Formula & Symmetry & Case & experimental value & Functional & Remark & Total magnetic moment per atom [μB/atom] \\
\hline
PtCo & Pmma & - & PtCo (CuAu type, P4/mmm): saturation moment per atom 1 μB (0 K, ordered state) & DFT-PBEsol & - & 1.16 \\
Ti₂Ni₂BaO₇ & I4/mmm & - & - & DFT-r2SCAN & not the ground state & 0.33 \\
D019 Mn₃Ge & - & -1.5% strain applied along the [0001] axis & unstrained Mn3Ge (D0_22, I4/mmm): saturation moment per atom 0.23 μB (298 K, composition Mn3.4Ge) & DFT-PBEsol & - & 1.08 \\
InNi₃ & Pm-3m & +2.4% strain applied along the [001] axis & - & DFT-PBEsol & - & 0.17 \\